DFT results

We ran r²SCAN on orthorhombic Au<sub>2</sub>CdGeS<sub>4</sub> in Pmn2<sub>1</sub> and found that its theoretical smallest direct gap is 1.656 eV.

When Hf4SnS6Se4 in P3m1 (at 0.5 GPa) is calculated with r2SCANh, the theoretical smallest direct gap is 2.168 eV.

When orthorhombic CaPb<sub>2</sub>Ti<sub>3</sub>O<sub>9</sub> in Cmmm (at a pressure of 4.5 GPa) is calculated with HSE06, the theoretical smallest direct gap is 3.059 eV.

We ran M06-SX on tetragonal Fr<sub>2</sub>NiH<sub>4</sub> in I4/mmm (at the lattice parameters of Fr<sub>2</sub>PtH<sub>4</sub>) and found that its theoretical smallest direct gap is 2.921 eV.